First-principles data

compound & case & theory & remark & log10 of the desorption rate constant in s⁻¹ (200 °C) & log10 of the desorption rate constant in s⁻¹ (300 °C) & log10 of the desorption rate constant in s⁻¹ (400 °C) \\
\hline
Al(CH3CH(CH2)CH3)2(dmap) adsorbed on Al-terminated NiAl(100) & dmap: 1-dimethylamino-2-propoxide & detailed balance with unit sticking on r2SCAN+rVV10//rev-vdW-DF2 & the same calculation in rev-vdW-DF2 missed its lab check on binding energies & -9.4 & -4.3 & -0.8 \\
Al(CH3CH(CH2)CH3)2(CH3O) adsorbed on Al-terminated D023-ZrAl3(110) & - & detailed balance with unit sticking on r2SCAN+rVV10//rev-vdW-DF2 & the same calculation in rev-vdW-DF2 missed its lab check on binding energies; some starts fell apart, so it may be short-lived & -5.5 & -1.1 & 1.9 \\